Simulation summary

Q: What does PET-OMAD-S (machine-learned potential) give for ordered Hf₀.₈Zr₀.₂N in I4/m (-0.8% biaxial strain parallel to (001))?
A: The strain energy is 3.088 meV atom⁻¹ and the mean in-plane stress σ∥ (positive = tensile) is -5.450 GPa.